Simulation summary

- amorphous Ga-Zn mixed oxide with a molar Ga-to-Zn ratio of 1:5, Zn atom (bonded to 4 O; 3.93 Å from the defect) at interstitial H (charge -1; as a hydroxyl; nearest metals Zn at 2.4 Å, Zn at 2.5 Å, Zn at 2.5 Å, Zn at 2.6 Å and Ga at 2.8 Å): r2SCAN meta-GGA (remark: not checked against measurements; a learned potential made the glass; metals trap two of the electrons, and in HSE06 such forms are almost never as stable as charge +1; includes a lasting rearrangement of the glass; without the cell's charged background, about 0.2 eV higher per unit of positive charge; with the core hole its sign may differ) initial-state Zn 1s binding-energy shift (relative to its element's mean in the defect-free film) -0.06 eV, initial-state Zn 1s binding-energy shift (relative to the same atom without the defect) -0.28 eV
- bare (0001) β-Si3N4, reacted dicobalt hexacarbonyl tert-butylacetylene (split into C12H9Co2O6 (on N and Si) and H (on N)), coverage = 0.67/nm2: r2SCAN on r2SCAN+rVV10 geometries (remark: the surface is metastable, as it has a lower form; other products may be lower) shift of the vacuum level by the adsorbate (relative to the adsorbate-free surface) -0.07 eV
- monoclinic (P21/c) ZrO2, clamped to the polar phase's (011) plane at +1% biaxial strain, in its own lowest orientation: r2SCAN meta-GGA (remark: not checked against measurements) energy relative to the polar Pca21 film 59.7 meV per formula unit
- SiH3N(CH3)2 adsorbate on CoSi2(111) (Si termination) precovered with acetylacetonate at 3.4 nm⁻², 1.49 nm² cell, acac: acetylacetonate: RPBE//rev-vdW-DF2 (remark: the layer has a lower arrangement that the search missed; a rough estimate, and no saddle; the path's top lies elsewhere) energy to press the molecule through the layer, relative to the gas 2.52 eV
- amorphous In-Ga-Zn oxide (In:Ga:Zn = 3:1:2), Zn atom (neighbours O at 1.95, 1.96 and 2.03 Å; H at 1.63 Å; nearest metal Ga at 2.90 Å; 1.63 Å from the defect) at an O vacancy holding one H (charge -1; as H on metal; the missing O was bonded to 1 In and 2 Zn; nearest metals Zn at 1.8 Å, Zn at 2.0 Å, In at 2.1 Å, In at 3.3 Å and Ga at 3.4 Å): r2SCAN meta-GGA (remark: such values missed their lab check; a learned potential made the glass; it may ionize in a larger cell; metals trap two of the electrons, and in HSE06 such forms are almost never as stable as charge +1) quadrupole coupling C_Q of ⁶⁷Zn 9.1 MHz, field-gradient asymmetry η 0.59
- α-quartz silicon(IV) oxide, Mg–vacancy defect pair (Mg_{Si}–Vac_{O}), total magnetic moment 1 μB for q = -1 and 0 μB for q = -2, metastable configuration at q = -2: HISS (remark: such values missed their lab check) vertical emission energy if radiative (electron capture at charge -1) 0.83 eV, vertical photoionization energy (electron release from charge -2) 4.61 eV, vertical emission energy if radiative (hole capture at charge -2) 4.37 eV, vertical photoionization energy (hole release from charge -1) 8.15 eV
- additional F atom in a-Ti47N33O20, mean across supercells: r2SCAN meta-GGA (remark: not checked against measurements; a site's energy may be too low, if the glass itself settled; a most stable site has a host atom moved to another place, and a lower one may have been missed; the glass itself settled at a site, which makes this unsure; the glass itself settled at a saddle, which makes this unsure; a cell of the glass isn't fully settled; the settled glass's own saddles weren't calculated, which makes the barrier unsure; a learned potential made the glass) zero-point correction to the activation energy of diffusion 0.00 eV
- dangling bond of N3≡Si• type near the GaN(1-100)/Si3N4 interface, a-Si3N4 side of interface 2, d = 5.0 Å: HSE06 hybrid DFT (remark: one site in one model) net spin moment (charge state -1) 0.00 μB, length of the Si atom's shortest bond, to N (charge state -1) 1.797 Å, intrinsic atomic orbital (IAO) charge of the Si atom (charge state -1) 0.67 e
- amorphous In-Ga oxide (In:Ga = 1:2), O atom (bonded to 1 In and 2 Ga at 1.89 to 2.02 Å), defect-free, quenched sample 7: r2SCAN with semicore states (remark: such values missed their lab check; a learned potential made the glass) quadrupole coupling C_Q of ¹⁷O 4.23 MHz
- H-saturated Si(100)-2×1 (two H per dimer, one on each Si), band of the umbrella of CH3 bonded to N (4 modes per cell) at the reacting site after the step Si-H* + HfCp(NMe2)3 → Si-Hf(C5H5)(NMe2)2* + HNMe2, 1.2 nm² supercell: r2SCAN+rVV10 (remark: not checked against measurements; the product may have lower forms) infrared intensity (per cell, field normal to the surface) 1.7 km/mol
- amorphous Ga-Zn oxide (Ga:Zn = 5:1), O atom (bonded to 4 Ga; 3.27 Å from the defect) at an O vacancy (charge 0; the missing O was bonded to 3 Ga; nearest metals Ga at 1.6 Å, Ga at 1.7 Å, Ga at 2.3 Å, Ga at 3.2 Å and Ga at 3.3 Å): r2SCAN meta-GGA (remark: not checked against measurements; a learned potential made the glass; includes a lasting rearrangement of the glass; with the core hole its sign may differ) initial-state O 1s binding-energy shift (relative to its element's mean in the defect-free film) -0.07 eV, initial-state O 1s binding-energy shift (relative to the same atom without the defect) 0.06 eV
- elemental ruthenium (P6_3/mmc), complex of an interstitial C atom and a substitutional S_Ru defect, 96-site supercell, pair distance 2.45 Å, no shared host neighbors, C coordinated to 5 Ru: PBEsol on rescaled r2SCAN geometries (remark: not checked against measurements; the interaction reaches far, so further shells and periodic images may matter) binding energy (positive if they attract) 0.484 eV
- clean Ge(111)-2×2 with adatoms, reaction GaCl3(g) → GaCl2* + Cl* (dissociative adsorption; GaCl2 goes to the Ge rest atom and Cl to the Ge adatom) at an adatom and the nearest rest atom (bare Ge and bare Ge), 1.66 nm² cell: rev-vdW-DF2//r2SCAN+rVV10 (remark: r2SCAN+rVV10 missed its lab check on barriers) activation barrier (from the adsorbed state) 0.37 eV, transition-state energy (relative to the separated reactants) -1.25 eV, reverse barrier 0.02 eV
- gaseous SiMe(NCO), name: (isocyanato)(methyl)silicon: binary-encounter-Bethe (BEB) theory on G0W0 levels//ωB97X-D3(BJ) (remark: not checked against measurements) electron energy at the peak of the ionization cross section 74 eV
- Ga vacancy near the interface of SiO2 on polar GaN, 5.9 Å into the GaN from interface 1 (Ga-face (0001) GaN against SiO2), site bonded to 4 N: HSE06 hybrid DFT (remark: one site in one model; the defect moves or rebonds away from this site; not converged with the cell's size; an unsure charge correction; this method missed its lab check) vertical level above valence band of GaN (charge +4 to +3) 0.85 eV, relaxation energy after the vertical transition (charge +4 to +3) 0.68 eV, vertical level above valence band of GaN (charge +3 to +4) -0.52 eV, relaxation energy after the vertical transition (charge +3 to +4) 0.69 eV, mass-weighted displacement ΔQ between the charge states (+4/+3) 2.3 amu^½ Å
- tetragonal strontium titanium trioxide, Ni-on-Ti substitution (Ni_{Ti}), spin magnetic moments of 1 and 2 μB in charge states -1 and -2, respectively: HISS (remark: one charge is never the lowest (negative U); a lower electronic state was found; depends on the cell's size; may include a distortion of the host itself; such barriers missed their lab check, and real ones can be far lower) classical capture barrier from the configuration-coordinate curves (electron capture at charge -1) 0.39 eV, Marcus capture barrier (electron capture at charge -1) 0.51 eV, classical capture barrier from the configuration-coordinate curves (hole capture at charge -2) 0.01 eV, Marcus capture barrier (hole capture at charge -2) 0.02 eV